According to r²SCAN + defect scattering theory, the point defect Sn(Co) in cobalt monosilicide (CoSi) (P2₁3) (remark: not checked against measurements; only the initial slope, as a whole at.% may add far less; may not be converged with the cell's size) has a specific residual resistivity (dilute limit) of 2830 μΩ cm per at.%.
At the r²SCAN + defect scattering theory level, substitutional Cl on the Al site in AuAl (#11) (the 2e Al site whose nearest neighbor is Au at 2.59 Å, cell with β = 92°) (remark: not checked against measurements; may depend on the cell's size) shows an orientationally averaged specific residual resistivity (dilute limit) of 36.3 μΩ cm per at.%, an a-axis residual resistivity per atomic percent in the dilute limit of 56.4 μΩ cm per at.%, a dρ_0,b/dc (c → 0) of 33.6 μΩ cm per at.% and a Δρ0,c per at.% in the dilute limit of 18.9 μΩ cm per at.%.
According to RPBE + defect scattering theory, Cl on Ca's site in Al4Ca (I4/mmm) (remark: not checked against measurements) has an orientationally averaged specific residual resistivity (dilute limit) of 9.29 μΩ cm per at.%.
At the r²SCAN + defect scattering theory level, the point defect Nb(Ru) in ruthenium monoaluminide (RuAl) (Pm3̄m) (remark: not checked against measurements; may not be converged with the cell's size) shows a specific residual resistivity (dilute limit) of 6.79 μΩ cm per at.%.